DFT results

[PBEsol on r2SCAN geometries] TiC (Fm-3m), interstitial Ag (remark: not checked against measurements; it pushes an atom of C off its site): solution energy (against bulk Ag) = 7.52 eV
[HSE06 ΔSCF on r2SCAN+rVV10 geometries] hydroxylated m-HfO2(-111) with terminal and bridging OH coverages of 2.3 and 2.3 nm⁻², C atom (in C8H8O2Ru; bonded to O and Ru; one of 2 alike) of the adsorbed product of the step Ru(chd)(CO)3 → Ru(chd)(CO)2* + CO (chd = 1,3-cyclohexadiene), θ = 0.76 nm⁻² (remark: not checked against measurements; the product may have lower forms): core-level C 1s binding-energy shift (relative to C bonded to O and Ru in gaseous Ru(chd)(CO)3) = -1.10 eV
[r2SCAN+rVV10] otherwise bare Si(001)-2×1 surface with rebonded SB-type steps, reaction CH3* + H* → CH4(g) (recombinative desorption) at two neighbouring rebonded atoms at a step's foot (Si-CH3 and Ge-H), 4.73 nm² supercell (remark: not checked against measurements; other bonds change too; the steps were kept buckled, though a level form with spins is lower in some methods): reaction energy (to the separated products) = 1.53 eV, reaction energy (to the adsorbed products, before desorption) = 1.37 eV, desorption energy of the gaseous product = 0.16 eV
[DFT-HSE06] Si, K_i, in the lowest-energy configuration along its migration path (remark: the same calculation in r2SCAN missed its lab check): relaxation volume (charge +1, Fermi level at the valence band top) = 26.4 Å³, relaxation volume (charge +1, Fermi level at the conduction band bottom) = 23.6 Å³
[HSE06 (relaxed in HSE06)] oxygen vacancy in amorphous mixed Ga–Zn oxide, metal ratio Ga:Zn = 2:1, mean of the values at the individual sites (remark: a learned potential made the glass; not checked against measurements; the RPA puts such levels lower in energy): transition level below conduction band (+2/0) = 0.51 eV, transition level below conduction band (+2/0, after any downhill hop at each charge) = 0.37 eV, transition level below conduction band (+2/0, with both charges kept at one site) = 0.57 eV
[DFT (LDA)] wurtzite Al0.75Sc0.25N with 4.17% of the anions replaced by As, no applied stress, one SQS realization with cell contents Al36Sc12N46As2, uniformly poled (one domain) (remark: not checked against measurements): piezoelectric constant e33 = 2.20 C/m², piezoelectric constant e31 = -0.68 C/m², piezoelectric constant e15 = -0.28 C/m², piezoelectric constant e31,f of a clamped film = -1.76 C/m²
[rev-vdW-DF2//r2SCAN+rVV10] bare Pt(111) surface, reaction Mo(C6H6)2 → C12H11Mo* + H* (by C-H scission), surface cell area 1.07 nm² (remark: r2SCAN+rVV10 missed its lab check on barriers; crowded by its periodic images; its electronic state is in doubt): transition-state energy (relative to the separated reactants) = -1.60 eV
[harmonic transition-state theory on RPBE//rev-vdW-DF2] the reaction CH3NC(CH3)NCH* → CH3NC(CH3)NC* + H* on Rh(111) (remark: no saddle, as the path falls straight to the products): log10 of the forward rate constant in s⁻¹ (200 °C) = 9.8, log10 of the forward rate constant in s⁻¹ (300 °C) = 10.3, log10 of the forward rate constant in s⁻¹ (400 °C) = 10.8, log10 of the backward rate constant in s⁻¹ (300 °C, per site at unit coverages) = 5.7